Crystal & Space group & System & Functional & Remark & Result & measured \\
\hline
Zr4GaGe7 & C2 & Pb substituting for Ga, 1 in 4 & SOGGA & - & electronic DOS in a window of about ±0.4 eV centered on the Fermi energy 0.241 states/eV per atom & - \\
ZrHf$_{4}$STe$_{9}$ & Cm, no. 8 & - & r2SCAN+D3(BJ) & - & E$_{f}$ -1.08 eV atom⁻¹ & - \\
xifengite (Fe$_{5}$Si$_{3}$) & - & - & MGGAC & - & electronic DOS in a window of about ±0.4 eV centered on the Fermi energy 0.663 states/eV per atom; degree of spin polarisation around E$_{F}$ -61.40 %; highest spin moment of any atom 2.365 μB & ordered moment 1.55 μB (Mn5Si3 type, for Fe, other of two inequivalent Fe sites) \\
La$_{5}$As$_{4}$S & I4/mmm, no. 139 & - & DFT-PBEsol & - & E$_{f}$ -1.69 eV atom⁻¹ & - \\
W$_{3}$V$_{4}$ & I4/mmm, no. 139 & (0 0 1) face, 10.6 Å film & DFT-PBEsol & - & electronic DOS in a window of about ±0.2 eV centered on the Fermi energy 1.358 states/eV per atom & - \\
HgIn$_{9}$Ti$_{4}$ & Pm, no. 6 & middle pair & hybrid DFT (HSE06) & doubtful: the average over energy may be far from the value at the Fermi level itself, and can even change the other way & electronic DOS in a window of about ±0.4 eV centered on the Fermi energy 0.540 states/eV per atom & - \\
BiAs$_{3}$Se$_{3}$O$_{4}$ & Amm2, no. 38 & - & DFT-PBEsol & - & E$_{f}$ -0.57 eV atom⁻¹ & - \\
Ni$_{5}$Mn & P-62m, no. 189 & (10-10) face, 14.8 Å film & PET-OMat-S (machine-learned potential) & - & surface energy per unit area 2.46 J/m² & - \\
Ti$_{3}$Zr$_{3}$SiAs$_{2}$ & P-62m, no. 189 & (10-10) face, 17.9 Å film & r2SCAN+SOC & - & work function φ 3.64 eV & - \\
ordered Cd$_{0.5}$Hg$_{0.5}$S & R3m, no. 160 & - & DFT (r2SCAN) & - & theoretical minimum direct band gap 0.497 eV & - \\
ordered Ba$_{0.25}$Sr$_{0.75}$O & Pm-3m, no. 221 & arsenic-for-oxygen substitution (next to 6 Sr), 1 in 16 & AM05 & - & net magnetic moment of the simulation cell (spin only) 0.998 μB & - \\
NbHf$_{2}$Ge & P4/mmm, no. 123 & (1 1 0) face, 9.8 Å film & DFT (r2SCAN) & - & average nearest-neighbor distance 2.857 angstrom; height difference between the highest and lowest nuclei in the film 7.922 angstrom; smallest interatomic separation 2.804 angstrom & - \\
BaCuCrAs2 & I-4m2 & - & DFT (r2SCAN) & doubtful: it includes the strain energy of another functional's geometry & E$_{f}$ -0.70 eV atom⁻¹ & - \\
Au$_{2}$V$_{4}$CN & P-3m1, no. 164 & (10-10) face, 5.0 Å film & DFT-PBEsol & - & work function φ 3.85 eV & - \\
AlMoNbTi & P4mm, no. 99 & (1 1 0) face, 9.2 Å film & v2-sregTM & - & electronic DOS in a window of about ±0.2 eV centered on the Fermi energy 0.844 states/eV per atom & - \\
RuTlTeO6 & P312 & neutral Cu interstitial, 27-atom cell, from the pure elements & DFT (r2SCAN) & doubtful: it includes the strain energy of another functional's geometry & E$_{form}$ 0.77 eV & - \\
Ga$_{2}$Zn$_{6}$Mg & Immm, no. 71 & (0 1 0) face, 7.4 Å film & DFT-PBEsol & - & electronic DOS in a window of about ±0.2 eV centered on the Fermi energy 0.381 states/eV per atom & - \\
PbBa$_{4}$At$_{4}$ & - & film with its surfaces parallel to the (001) planes, about 11 Å thick (on the ordered crystal's own axes) & WC & - & theoretical minimum direct band gap 0.514 eV & - \\
ScYAs & P4/nmm, no. 129 & (1 0 0) face, 10.2 Å film & hybrid DFT (HSE06) & - & electronic DOS in a window of about ±0.2 eV centered on the Fermi energy 0.714 states/eV per atom & - \\
Co$_{8}$W & I4/mmm, no. 139 & - & MACE-MPA-0 (machine-learned potential) & - & single-crystal elastic constant C44 153.6 GPa; ν$_{VRH}$ 0.276; longitudinal wave velocity of the polycrystalline aggregate 5.890 km/s; S-wave velocity of the polycrystalline material 3.277 km/s; Θ$_{D}$ (elastic) 485.1 K & - \\
TiAgIn & C2/m & (100) surface, 7.1 Å film & HSE12 & - & theoretical energy gap 0.00 eV & - \\
GaIn$_{2}$AsSb$_{2}$ & I-4m2, no. 119 & (1 0 0) face, 8.8 Å film & hybrid DFT (HSE06) & - & theoretical energy gap 1.18 eV & - \\
Al$_{3}$InN$_{3}$P & P3m1, no. 156 & selenium-for-phosphorus substitution, 1 in 4 & DFT-PBEsol & - & electronic DOS in a window of about ±0.4 eV centered on the Fermi energy 0.078 states/eV per atom & - \\
UCsO$_{3}$Br & P2$_{1}$/m, no. 11 & - & DFT (r2SCAN) & - & static dielectric constant 9.6 & - \\
SnPb$_{7}$S$_{6}$Se$_{2}$ & P-1, no. 2 & neutral vacancy on the lead sublattice (next to 3 S and 3 Se), 32-atom cell, from the pure elements & r2SCAN+rVV10 & - & E$_{form}$ 1.56 eV & - \\
MoW$_{2}$Ta & Imm2, no. 44 & - & BEEF-vdW & - & electronic DOS in a window of about ±0.4 eV centered on the Fermi energy 0.432 states/eV per atom & - \\
TiMo3 & Fm-3m & - & DFT (LDA) & - & electronic DOS in a window of about ±0.4 eV centered on the Fermi energy 0.802 states/eV per atom & - \\
Sc$_{2}$SbSe & P-6m2, no. 187 & (11-20) face, 3.9 Å film & mBEEF & - & theoretical energy gap 0.00 eV & - \\
AgNiCaGe & P4/nmm, no. 129 & (1 0 0) face, 5.9 Å film & DFT (r2SCAN) & doubtful & electronic DOS in a window of about ±0.2 eV centered on the Fermi energy 0.248 states/eV per atom & - \\
Co$_{2}$Mg$_{2}$Si & P4/mbm, no. 127 & - & DFT (LDA) & - & electronic DOS in a window of about ±0.4 eV centered on the Fermi energy 0.596 states/eV per atom & - \\
Ru3PtNi3Ge4 & P3m1 & neutral Pt-on-Ni antisite (site 2 of 3), 33-atom cell, from the pure elements & hybrid DFT (HSE06) & doubtful: it includes the strain energy of another functional's geometry & E$_{form}$ -0.01 eV & - \\
Cd$_{5}$MgS$_{2}$Se$_{4}$ & R3, no. 146 & - & B3LYP & - & theoretical largest eigenvalue gap in the neighborhood of the Fermi level 2.290 eV; theoretical E$_{LUMO}$ − E$_{HOMO}$ 2.290 eV & - \\